Q: What does G0W0@ωB97X-D3(BJ)//ωB97X-D3(BJ) give for gaseous AlH2(NMe2) (name: (dimethylamido)dihydridoaluminium) (remark: not checked against measurements)?
A: The binding energy of occupied level 2 counted down from the HOMO, degenerate levels counted once is 11.2 eV, the binding energy of occupied level 3 counted down from the HOMO, degenerate levels counted once is 11.8 eV, the binding energy of occupied level 4 counted down from the HOMO, degenerate levels counted once is 13.2 eV, the binding energy of occupied level 5 counted down from the HOMO, degenerate levels counted once is 13.8 eV, the binding energy of occupied level 6 counted down from the HOMO, degenerate levels counted once is 14.0 eV and the binding energy of occupied level 7 counted down from the HOMO, degenerate levels counted once is 15.3 eV.

Q: What does G0W0@ωB97X-D3(BJ)//ωB97X-D3(BJ) give for gaseous AlH2(SH) (name: dihydrido(sulfanyl)aluminium) (remark: not checked against measurements)?
A: The binding energy of occupied level 2 counted down from the HOMO, degenerate levels counted once is 11.3 eV, the binding energy of occupied level 3 counted down from the HOMO, degenerate levels counted once is 11.7 eV, the binding energy of occupied level 4 counted down from the HOMO, degenerate levels counted once is 14.0 eV, the binding energy of occupied level 5 counted down from the HOMO, degenerate levels counted once is 15.1 eV and the binding energy of occupied level 6 counted down from the HOMO, degenerate levels counted once is 22.5 eV.